First-principles data

compound & space group & functional & remark & result \\
\hline
TaIr$_3$ & P6$_3$/mmc, No. 194 & r²SCAN & metallic, and in good metals electrons carry most of the heat & electronic thermal conductivity by Wiedemann Franz at 300 K 78 W/(m K); bulk over shear modulus 1.70; longitudinal sound speed 5.43 km/s; transverse sound speed 3.12 km/s; mean sound speed 3.46 km/s; Debye temperature 420 K; minimum lattice thermal conductivity 1.1 W/(m K) \\
Y$_8$As$_3$PS$_3$ & R$\bar{3}$m, No. 166 & r²SCAN & - & resistivity times mean free path along worst axis 29.5 ×10⁻¹⁶ Ω m² \\
Ca$_3$Ag$_8$Al & R3m, No. 160 & r²SCAN & - & colour CIELAB (L*) 87; colour CIELAB (a*) 0.00; colour CIELAB (b*) 8; colour CIELAB (C*) 8 \\
CaZrRuO$_6$ & P$\bar{3}$1c, No. 163 & r²SCAN & - & plasma frequency 1.05 eV; rms Fermi velocity 1.09 ×10⁵ m/s; resistivity times mean free path 52.0 ×10⁻¹⁶ Ω m²; lowest plasma frequency 0.80 eV; highest plasma frequency 1.42 eV; resistivity times mean free path along best axis 29.4 ×10⁻¹⁶ Ω m² \\
Hf5FeCo4 & P4/mmm & r²SCAN & - & electrons per atom (filled shells, Hf 5d) 3.2; band centre from the Fermi level (filled shells, Hf 5d) -2.54 eV; electrons per atom (filled shells, Fe 3d) 6.9; band centre from the Fermi level (filled shells, Fe 3d) -1.56 eV; electrons per atom (filled shells, Co 3d) 7.8; band centre from the Fermi level (filled shells, Co 3d) -2.45 eV \\
Sr$_5$Ru$_4$O$_{15}$ & P$\bar{3}$c1, No. 165 & r2SCAN shifted to the HSE06 gap & - & refractive index at 589 nm (across c) 3.71; refractive index at 589 nm (along c) 3.76 \\
monoclinic RbFeCl3 & C2/c & r2SCAN+U & - & mean Bader basin volume (Rb) 29.0 Å³; mean Bader basin volume (Fe) 10.6 Å³; mean Bader basin volume (Cl) 30.6 Å³ \\
Ba$_2$RuIrO$_6$ & R$\bar{3}$m, No. 166 & r²SCAN & - & formation energy -1.94 eV/atom \\
SnI$_2$ & C2/m, No. 12 & r2SCAN+rVV10 & - & mean Bader charge (Sn) 0.98 e; mean Bader charge (I) -0.49 e \\
Na$_2$Pb$_2$InBr$_7$ & Imm2, No. 44 & r2SCAN+rVV10 & - & energy above hull 73 meV/atom; cohesive energy 2.97 eV/atom; density 4.54 g/cm³; formation energy with spin-orbit coupling -1.136 eV/atom \\
Sr$_2$CaWO$_6$ & Fm$\bar{3}$m, No. 225 & r²SCAN & - & electron density of states mass 2.9 m_e; effective density of conduction states at 300 K 1.3e+20 per cm³; distance to the next conduction band 0.49 eV; hole mass 2.4 m_e; hole density of states mass 6.7 m_e; effective density of valence states at 300 K 4.3e+20 per cm³ \\
CoNi$_2$ & I4/mmm, No. 139 & r²SCAN & - & interband ε2 (0.5 eV) 67; interband ε2 (0.75 eV) 52; interband ε2 (1 eV) 35; interband ε2 (1.25 eV) 26; interband ε2 (1.5 eV) 25; interband ε2 (2 eV) 23 \\
Hf$_3$Ni$_2$RhGa$_3$ & P$\bar{6}$2m, No. 189 & r²SCAN & - & states at the Fermi level 0.38 per eV per atom \\
ScNb$_3$Ru$_4$ & Pmmm, No. 47 & r²SCAN & - & states at the Fermi level 0.84 per eV per atom \\
AgPd(SO$_4$)$_2$ & C2/m, No. 12 & r²SCAN & - & shear modulus 23.5 GPa; Young's modulus 61.4 GPa; Poisson ratio 0.31; density 4.37 g/cm³; hydrostatic bulk modulus 44.0 GPa; universal anisotropy index 1.8 \\
La$_2$Si & Pnma, No. 62 & r²SCAN & - & states at the Fermi level per eV per atom of its element (La 5d) 0.57; states at the Fermi level per eV per atom of its element (La 4f) 0.068; states at the Fermi level per eV per atom of its element (Si 3p) 0.17 \\
Ca3PdIn3Ge2 & P-62m & r²SCAN & - & reflectance (450 nm) 52 %; reflectance (550 nm) 59 %; reflectance (633 nm) 57 %; reflectance (650 nm) 55 % \\
Sc$_3$Co$_4$P$_4$ & Immm, No. 71 & r²SCAN & - & plasma frequency 1.62 eV; rms Fermi velocity 1.91 ×10⁵ m/s; resistivity times mean free path 39.3 ×10⁻¹⁶ Ω m²; lowest plasma frequency 0.78 eV; highest plasma frequency 2.11 eV; resistivity times mean free path along best axis 25.7 ×10⁻¹⁶ Ω m² \\
Sr$_2$Ag$_4$In$_5$ & Fmmm, No. 69 & r²SCAN & - & plasma frequency 4.32 eV; rms Fermi velocity 6.93 ×10⁵ m/s; resistivity times mean free path 19.6 ×10⁻¹⁶ Ω m²; lowest plasma frequency 4.06 eV; highest plasma frequency 4.56 eV; resistivity times mean free path along best axis 18.5 ×10⁻¹⁶ Ω m² \\
HfNi$_4$P$_2$ & P4$_2$/mnm, No. 136 & r²SCAN & - & absorption of a small sphere in water (400 to 700 nm) 18 μm²/μm³; absorption of a small sphere in water (700 to 1350 nm) 6.3 μm²/μm³ \\
WFe$_5$Si$_4$ & P4/mmm, No. 123 & r²SCAN & - & shear modulus 151 GPa; Young's modulus 375 GPa; Poisson ratio 0.24; density 8.89 g/cm³; hydrostatic bulk modulus 242 GPa; universal anisotropy index 0.07 \\
Ti$_2$Fe$_2$CoRhGa$_2$ & P$\bar{4}$m2, No. 115 & r²SCAN & - & bulk modulus 190 GPa \\
La3Pd8Zn3 & C2/m & r²SCAN & - & calculated band gap 0.00 eV \\
Mn$_3$Cr$_3$Nb$_2$O$_{16}$ & P1, No. 1 & r2SCAN+U & - & volume 11.1 Å³/atom \\